First-principles data

Compound  Symmetry  Case  Theory  Remark  Result
Ru  P63/mmc  Al-S pair (Al on Ru's site and S on Ru's site), 96-site supercell  PBEsol on rescaled r²SCAN geometries  the same calculation in r2SCAN missed its lab check on indium's pairs in Cu and Ag; the interaction reaches far, so further shells and periodic images may matter  E_bind for the most energetically favourable geometry found (positive if bound) 0.334 eV
NiSi  Pnma  Pt-O pair (Pt on Ni's site and O off-centre on a vacant Ni site), MnP type structure, 96-site supercell, 2.98 Å apart, on lattice sites 3.85 Å apart, sharing 2 host neighbours, O beside 3 Si  r2SCAN  not checked against measurements; may include binding to the vacancy beside O; the interaction reaches far, so further shells and periodic images may matter  E_b (positive if bound) 0.041 eV
single Y atom on Te-deficient freestanding monolayer 1H-MoTe2, one Te atom removed from the top surface  -  -  r²SCAN+rVV10  this method missed its lab check  E_bind at the most favourable binding site, free-atom reference, positive when bound 5.93 eV; E_f at the lowest-energy site (μ_Y = bulk Y) -1.59 eV; most favourable site energy, adatom on the perfect sheet taken as zero -3.91 eV
Cu  Fm-3m  Ru-Ti pair (Ru on Cu's site and Ti on Cu's site), 108-site supercell  RPBE on rescaled r²SCAN geometries  the same calculation in r2SCAN missed its lab check on indium's pairs in Cu and Ag; the interaction reaches far, so further shells and periodic images may matter  E_bind for the most energetically favourable geometry found (positive if bound) 0.806 eV
one Pb atom on substrate-free monolayer 1H-WSe2 with an isolated O_Se point defect in the top Se sublayer  -  -  RPBE on r²SCAN+rVV10 geometries  the same calculation in r2SCAN+rVV10 missed its lab check  E_bind at the most favourable binding site, free-atom reference, positive when bound 0.35 eV; saddle-point energy for passing through, measured from the free-atom limit 5.66 eV; most favourable site energy, adatom on the perfect sheet taken as zero 0.08 eV; energy at the through-sheet saddle point with respect to an adatom on the defect-free sheet 6.08 eV
Mo  Im-3m  Cu-P pair (Cu on Mo's site and P on Mo's site), 108-site supercell, 2.64 Å apart, on lattice sites 2.73 Å apart, sharing 3 host neighbours  r2SCAN  this method missed its lab check on indium's pairs in Cu and Ag; may not be converged with the k-mesh  E_b (positive if bound) -0.036 eV
single hydrogen atom on a suspended single-layer 1H-MoS2 membrane with one sulfur atom missing from its upper side  -  -  RPBE-D3(0) on r²SCAN+rVV10 geometries  barely checked against measurements  adsorption energy E_ads at the most favourable site (referenced to the free atom, positive means bound) 2.50 eV; adsorption energy vs ½ H2 at the lowest-energy site -0.22 eV; energy of the most stable site referenced to the pristine-sheet adatom -1.82 eV
Al  Fm-3m  pair of substitutional copper (replacing aluminum) and interstitial nitrogen atoms, 108-site supercell, 4.36 Å apart, sharing 1 host neighbour, N beside 4 Al  RPBE on rescaled r²SCAN geometries  not checked against measurements; may not be converged with the k-mesh  E_b (positive if bound) -0.008 eV
one N atom on free-standing monolayer h-BN with a six-atom hole (one ring)  -  -  RPBE-D3(0) on r²SCAN+rVV10 geometries  barely checked against measurements  adsorption energy E_ads at the most favourable site (referenced to the free atom, positive means bound) 4.92 eV; adsorption energy vs ½ N2 at the lowest-energy site 0.11 eV; energy of the most stable site referenced to the pristine-sheet adatom -4.51 eV
one fluorine atom on free-standing monolayer hexagonal BN with a B monovacancy whose 3 surrounding atoms are replaced by O  -  -  r²SCAN+rVV10  barely checked against measurements  adsorption energy E_ads at the most favourable site (referenced to the free atom, positive means bound) 1.73 eV; adsorption energy vs ½ F2 at the lowest-energy site -0.89 eV; energy of the most stable site referenced to the pristine-sheet adatom -0.11 eV
Ga adatom on a free-standing h-BN monolayer with a 21.8° 5-7 grain boundary with N-N bonds  -  -  RPBE on r²SCAN+rVV10 geometries  the same calculation in r2SCAN+rVV10 missed its lab check  E_bind at the most favourable binding site, free-atom reference, positive when bound 0.47 eV; saddle-point energy for passing through, measured from the free-atom limit 2.03 eV; most favourable site energy, adatom on the perfect sheet taken as zero -0.54 eV; energy at the through-sheet saddle point with respect to an adatom on the defect-free sheet 1.96 eV
RuAl  Pm-3m  C-O pair (interstitial C and interstitial O), CsCl type structure, 108-site supercell, 2.49 Å apart, sharing 1 host neighbour, C beside 2 Al and 4 Ru, O beside 2 Al and 2 Ru  PBEsol on rescaled r²SCAN geometries  not checked against measurements  E_b (positive if bound) -0.706 eV
one Al atom on free-standing pristine monolayer 1T-PtSe2  -  -  r²SCAN+rVV10  this method missed its lab check; may not be converged; at its deepest site the atom has taken the place of one Pt, which it pushed off  E_bind at the most favourable binding site, free-atom reference, positive when bound 4.18 eV; E_f at the lowest-energy site (μ_Al = bulk Al) -0.45 eV
isolated Y atom on free-standing monolayer 1H-MoS2 with one Nb-for-Mo substitution  -  -  RPBE on r²SCAN+rVV10 geometries  the same calculation in r2SCAN+rVV10 missed its lab check  E_bind at the most favourable binding site, free-atom reference, positive when bound 3.48 eV; saddle-point energy for passing through, measured from the free-atom limit 2.55 eV; most favourable site energy, adatom on the perfect sheet taken as zero -1.68 eV; energy at the through-sheet saddle point with respect to an adatom on the defect-free sheet 4.35 eV
one Nb atom on free-standing monolayer 1T-PtS2 with two S vacancies, one in each face and as close as they can be  -  -  r²SCAN+rVV10  this method missed its lab check; the empty opening is metastable; at its deepest site the atom has taken the place of one Pt, which it pushed off; a lower state that displaces an atom of the sheet isn't counted  E_bind at the most favourable binding site, free-atom reference, positive when bound 7.00 eV; E_f at the lowest-energy site (μ_Nb = bulk Nb) -0.24 eV
Co  Fm-3m  pair of carbon and nitrogen interstitials, 108-site supercell  PBEsol on rescaled r²SCAN geometries  not checked against measurements  E_bind for the most energetically favourable geometry found (positive if bound) -0.036 eV
one F atom on free-standing graphene with a six-atom hole (one ring) whose 6 rim atoms are replaced by N  -  -  rev-vdW-DF2 on r²SCAN+rVV10 geometries  barely checked against measurements  adsorption energy E_ads at the most favourable site (referenced to the free atom, positive means bound) 1.85 eV; adsorption energy vs ½ F2 at the lowest-energy site -0.67 eV; energy of the most stable site referenced to the pristine-sheet adatom 0.04 eV
one Sr atom on free-standing monolayer 1H-NbS2 with two S vacancies, one in each face and as close as they can be  -  -  rev-vdW-DF2  the same calculation in r2SCAN+rVV10 missed its lab check; a lower state that displaces an atom of the sheet isn't counted; a site away from the opening is lower  E_bind at the most favourable binding site, free-atom reference, positive when bound 4.59 eV; E_f at the lowest-energy site (μ_Sr = bulk Sr) -3.01 eV; most favourable site energy, adatom on the perfect sheet taken as zero 0.52 eV
single Sr atom on freestanding 1T-HfS2 monolayer with two S vacancies at nearest sites on opposite faces  -  -  rev-vdW-DF2 on r²SCAN+rVV10 geometries  the same calculation in r2SCAN+rVV10 missed its lab check  E_bind at the most favourable binding site, free-atom reference, positive when bound 2.97 eV; saddle-point energy for passing through, measured from the free-atom limit -1.13 eV; most favourable site energy, adatom on the perfect sheet taken as zero 0.42 eV; energy at the through-sheet saddle point with respect to an adatom on the defect-free sheet 2.26 eV
one Na atom on free-standing monolayer 1H-MoS2 with one S vacancy in the top face, under 6% biaxial tensile strain  -  -  HSE06+rVV10 on r²SCAN+rVV10 geometries  the same calculation in r2SCAN+rVV10 missed its lab check  E_bind at the most favourable binding site, free-atom reference, positive when bound 2.79 eV; saddle-point energy for passing through, measured from the free-atom limit -0.07 eV; most favourable site energy, adatom on the perfect sheet taken as zero -0.24 eV; energy at the through-sheet saddle point with respect to an adatom on the defect-free sheet 2.49 eV
Y single atom on freestanding graphene with a one-hexagon pore whose 6 edge atoms are singly passivated by F  -  -  HSE06+rVV10 on r²SCAN+rVV10 geometries  the same calculation in r2SCAN+rVV10 missed its lab check; a lower state that displaces an atom of the sheet isn't counted  E_bind at the most favourable binding site, free-atom reference, positive when bound 2.26 eV; most favourable site energy, adatom on the perfect sheet taken as zero -0.57 eV
one Sr atom on substrate-free monolayer 1H-MoSe2 with an isolated O_Se point defect in the top Se sublayer  -  -  HSE06+rVV10 on r²SCAN+rVV10 geometries  the same calculation in r2SCAN+rVV10 missed its lab check  E_bind at the most favourable binding site, free-atom reference, positive when bound 2.55 eV; saddle-point energy for passing through, measured from the free-atom limit 2.36 eV; most favourable site energy, adatom on the perfect sheet taken as zero -1.25 eV; energy at the through-sheet saddle point with respect to an adatom on the defect-free sheet 3.66 eV